Computed values

| Crystal | Case | Functional | Remark | Number of electrons donated to the metal gate by the defect, Bader partitioning | Atoms-in-molecules (AIM) net charge on the silicon atom [e] |
|---|---|---|---|---|---|
| Si on Hf's site in a stack of monoclinic HfO2(001) between TaC(001) electrodes | 3.2 Å from the electrode's outer plane at interface 1, in the monoclinic HfO2, at a site bonded to 1 C + 5 O, 7.5×10¹³ per cm² | HSE06 | one site in one model; the defect moves or rebonds away from this site; includes another atom's leaving its site | -0.70 | 2.00 |